Calculations on the band of the antisymmetric B-H stretch of BH2 bonded to Ge and Si (one mode per cell) at the reacting site after the step BH3(g) → BH2* + H* (at the two atoms of one dimer (bare Si and bare Ge)) on otherwise H-passivated Si(001)-(2×1) surface (2.4 nm² supercell) with rev-vdW-DF2 (remark: not checked against measurements; the product may have lower forms) yield a per-cell infrared absorption intensity for light polarized normal to the surface of 0.0 km/mol.